DFT results

bare (100) face of TiN, RuO4 adsorbed on a full inhibitor layer of butanoic acid (bound by nPrCOOH → C4H7O2* + ½ H2; 5.6 per nm²), 1.78 nm² of surface per supercell / transition-state theory on optB88-vdW//r2SCAN+rVV10 (remark: not checked against measurements; each molecule is taken to wait as the bound ion; the adsorbed precursor is ionized, so this holds only at about one per cell; with estimated vibrations) / Arrhenius parameter E_a of molecular desorption at 250 °C: 1.10 eV / base-10 logarithm of the rate constant for desorption of the intact molecule in s⁻¹ at 150 °C: 2.3 / base-10 logarithm of the rate constant for desorption of the intact molecule in s⁻¹ at 250 °C: 4.8 / base-10 logarithm of the rate constant for desorption of the intact molecule in s⁻¹ at 350 °C: 6.5